Simulation summary

At the r²SCAN level, cubic K2AgSbCl6 shows a m_h* (harmonic average over directions) of 0.386 m_e and a highest Γ-point phonon frequency of the simulation cell of 285.0 cm⁻¹.
At the MACE-MPA-0+D3(BJ) (machine-learned potential) level, Sn4S7O [P1] shows a shear modulus (VRH average) of 18.58 GPa, a Hill Young's modulus E_H of 51.34 GPa, a highest Γ-point phonon frequency of the simulation cell of 493.1 cm⁻¹, an energy of mixing ΔE_mix (reference states: SnO2 and SnS2, both in space group Pbcn) of 54.09 meV/atom, a Poisson's ratio (Hill) of 0.382 and a polycrystalline P-wave velocity of 4.490 km s⁻¹.
According to GGA-PBE, a Fe5Ni(11-20) slab [R-3m] (7.8 Å film) has a net spin moment of 2.3 μB/atom.
At the PBEsol+D3(BJ) level, CsK2RbI2Br2 [I-4m2] shows a mean atomic volume of 42 Å³ per atom.
At the r²SCAN level, a LiC(1 0 0) slab [Immm] (5.4 Å film) shows an electron affinity (EA) of 2.4 eV.
According to GGA-PBEsol, a neutral Ir vacancy in IrCu7 [P4/mmm] (32-atom cell) has an electronic density of states near the Fermi level (within about 0.4 eV) of 0.469 states/eV per atom.
According to HSE, a 2D form of SnPtS2Se2 [Pm] (2 layers) (remark: doubtful) has an ionization potential of 6.6 eV.
At the GGA-PBE level, a RhNiAs(1 0 0) slab [P4/nmm] (5.3 Å film) shows a theoretical E_g of 0.0 eV.